{"compound": "Y2PtNi3Si4", "space_group": "P-4m2, tetragonal", "system": "neutral platinum-on-silicon antisite (site 1 of 3), 30-atom cell", "method": "r2SCAN", "average outward breathing displacement of the defect's nearest neighbours [Å]": 0.156, "largest displacement magnitude among host-lattice atoms [Å]": 0.158}
{"compound": "VRuFePt", "space_group": "Pmmm, orthorhombic", "system": "neutral vanadium-on-iron antisite, 32-atom cell", "method": "r2SCAN", "remark": "doubtful", "average outward breathing displacement of the defect's nearest neighbours [Å]": 0.013, "largest displacement magnitude among host-lattice atoms [Å]": 0.175}